{"formula": "formation of H3Si–C(OH)2–SiH3 from C(OH)2 and H3Si–SiH3 by insertion", "xc": "CCSD(T) (Psi4, basis: cc-pV(T+d)Z)", "insertion barrier [kJ/mol]": 70.90}
{"formula": "substitutional In on Si site 1 (2 Ge and 2 Si neighbors) in layer 3 of the a-Ti0.62(Si,Ge)0.38/Si0.5Ge0.5 interface (sample 1)", "xc": "HSE06+SOC", "segregation energy from the bulk [eV]": -0.44, "shift of the electron barrier [eV]": 0.339}
{"formula": "Ru (11-21) grain boundary with O at interstitial site 1", "xc": "LDA (VASP, on a learned potential's structure, mesh ang: 32)", "segregation energy per defect [eV]": -0.98, "boundary energy [J/m²]": 0.34}
{"formula": "O adsorbed on monolayer Ni on Co(0001) under +1% strain", "xc": "the mean of r²SCAN and BEEF-vdW", "O adsorption energy at 1/4 ML [eV]": -2.18, "change in work function at 1/4 ML [eV]": 1, "energy of swapping the top two layers under oxygen [eV/atom]": -0.11}
{"formula": "Ga impurity occupying Si site 2 in atomic plane 2 of an amorphous Ti0.50(Si,Ge)0.50 contact to Si0.5Ge0.5 (sample 2, neighbouring atoms: 1 Ti, 2 Ge and 2 Si)", "xc": "HSE06 (VASP, unrelaxed, k points: 2)", "segregation energy from the bulk [eV]": -0.95, "shift of the electron barrier [eV]": 0.305}
{"formula": "O_ads on Au/Ag(111) capped with one monolayer of Pt (strain = +0.5%)", "xc": "the mean of r²SCAN and BEEF-vdW", "O adsorption energy at 1/4 ML [eV]": -1.58, "energy of swapping the top two layers under oxygen [eV/atom]": 0.39}
{"formula": "Σ = 5 (310) grain boundary in pure molybdenum", "xc": "r²SCAN (our DFT code, on a learned potential's structure, mesh ang: 45)", "boundary energy [J/m²]": 1.852}
{"formula": "Sn impurity occupying Si site 1 in atomic plane 1 of an amorphous Ti0.62(Si,Ge)0.38 contact to Si0.5Ge0.5 (sample 3, neighbouring atoms: 3 Ti, 2 Ge and 1 Si)", "xc": "HSE06+SOC", "segregation energy from the bulk [eV]": -0.31, "shift of the electron barrier [eV]": -0.110}
{"formula": "loss of SiF2 from H3Si–SiF3", "xc": "CCSD(T) at the basis limit", "barrier [eV]": 2.268, "reaction energy [eV]": 1.605}
{"formula": "gallium atom replacing silicon at film site 1, with 2 titanium and 2 silicon neighbours, in wide sample 9 of an amorphous Ti0.50Si0.50 contact to silicon", "xc": "HSE06+SOC", "segregation energy from the bulk [eV]": -1.36, "shift of the electron barrier [eV]": 0.042}
{"formula": "Σ11(332) grain boundary in Cu with substitutional S at the loose site", "xc": "PET-MAD (a learned potential)", "segregation energy per defect [eV]": -0.12, "boundary energy [J/m²]": 0.71, "excess volume [Å]": 0.772}
{"formula": "O transfer along O-Si(IV)-O in the amorphous SiO2 network (model D, around site 60, Si-O-Si linkages at 127° and 130°)", "xc": "r²SCAN (CP2K, relaxed)", "migration barrier [eV]": 1.94}
{"formula": "P_i in the a-Zr0.50Si0.50 layer of a contact to Si (site 2, coordination 3 Zr + 3 Si, sample 2)", "xc": "a tunnelling model on HSE06+SOC", "log10 of the contact resistivity in Ω cm²": -8.72}
{"formula": "substitutional Sb on Si site 1 (3 Ge and 1 Si neighbors) in layer 4 of the a-Ti0.50(Si,Ge)0.50/Si0.5Ge0.5 interface (sample 7)", "xc": "DFT (r2SCAN)", "volume added by the dopant [Å³]": 8.83, "energy left once the dopant is taken out [eV]": 1e-05, "volume change left once the dopant is taken out, in size [Å³]": 0.065}
{"formula": "the insertion of Al(CH3) into H3Ge-OH", "xc": "CCSD(T) at the basis limit", "binding energy of the complex [kJ/mol]": 44.83, "insertion barrier [kJ/mol]": -25.37, "reaction energy [kJ/mol]": -259.84}
{"formula": "O2 on a monolayer of Rh on Ir(111), with oxygen at 1/2 ML", "xc": "r²SCAN (VASP)", "O2 dissociation barrier [eV]": 0.05, "O2 dissociative adsorption energy [eV]": -2.14, "work function before O2 arrives [eV]": 6.30}
{"formula": "oxygen chemisorbed on a one-atom-thick cobalt overlayer on the (0001) face of technetium", "xc": "the mean of r²SCAN and BEEF-vdW", "O adsorption energy at 1/4 ML [eV]": -2.66, "upright O vibration at 1/4 ML [cm⁻¹]": 406, "energy of swapping the top two layers under oxygen [eV/atom]": -0.15}
{"formula": "W Σ3(112) with substitutional Si at the compressed GB site", "xc": "HSE06 (our DFT code, on a learned potential's structure, mesh ang: 24)", "segregation energy per defect [eV]": -0.38, "boundary energy [J/m²]": 0.48}
{"formula": "O adsorbed on monolayer Pd on Ru(0001) after exposure to 1 L of O2 at 350 K", "xc": "kinetic Monte Carlo on r²SCAN (VASP)", "oxygen coverage [ML]": 0.00}
{"formula": "a Σ9(221) grain boundary in Ir with Si in hole 1", "xc": "LDA (VASP, on a learned potential's structure, mesh ang: 32)", "segregation energy per defect [eV]": -0.92, "boundary energy [J/m²]": 0.78}
{"formula": "selenium incorporated interstitially in an amorphous Ti0.50(Si,Ge)0.50 film contacting Si0.5Ge0.5 (site 1 of sample 3, with 1 titanium, 4 germanium and 4 silicon neighbors)", "xc": "r²SCAN (our DFT code, on VASP's structure, k points: 4)", "segregation energy from the bulk [eV]": -1.60, "shift of the electron barrier [eV]": 0.092}
{"formula": "O-Si⁴⁺-O pathway for silicon migration around site 12 in glassy SiO2 (model A, θ(Si-O-Si) = 123° and 154°)", "xc": "HSE06 (VASP, on a learned potential's structure)", "energy change in the hop [eV]": 1.43}
{"formula": "O/Ir(111) (30 L O2 at 200 K)", "xc": "kinetic Monte Carlo on BEEF-vdW (VASP)", "oxygen coverage [ML]": 0.51}
{"formula": "substitutional As on Si site 4 of plane 4, with 4 Si nearest neighbors, in sample 26 of an amorphous Ti0.50Si0.50 contact to Si", "xc": "r²SCAN (our DFT code, unrelaxed, k points: 2)", "segregation energy from the bulk [eV]": -0.1, "shift of the electron barrier [eV]": -0.351}